* Tm-doped, O-deficient tetragonal ZrO2 (P42/nmc) with Tm on 6.25% of cation sites and compensating vacancies on 1.56% of O sites, zero external stress, random alloy modelled by one Zr30Tm2O63 SQS: HSE06 on r²SCAN+rVV10 geometries (remark: not checked against measurements; 4f levels left out) calculated bandgap energy (counting any defect levels) 5.63 eV
* Hf0.5Zr0.5O2 (polar orthorhombic, Pca2_1) with La on 6.25% of cation sites and O-site vacancies of which 1.56% of O sites are compensating and 3.12% uncompensated, σ = 0, Hf15Zr15La2O61 SQS (one configuration), homogeneous P reversal through P4_2/nmc: HSE06 on r²SCAN+rVV10 geometries (remark: the tetragonal structure is distorted) calculated bandgap energy (at the transition state) 1.60 eV
* 5-layer stack of InSe in AbbA CaaC AbbA BccB CaaC stacking, atomic planes listed from the bottom, A/B/C for anions and a/b/c for cations: HSE06 on r²SCAN+rVV10 geometries (remark: not checked against measurements) calculated bandgap energy 1.43 eV
* Li-Si co-doped wurtzite AlN with 12.5% Li and 25% Si on the cation sites, stress-free, one Al30Si12Li6N48 SQS, most favourable unconstrained ferroelectric reversal path identified in a cell of 48 f.u.: HSE06 on r²SCAN+rVV10 geometries calculated bandgap energy (at the transition state) 3.57 eV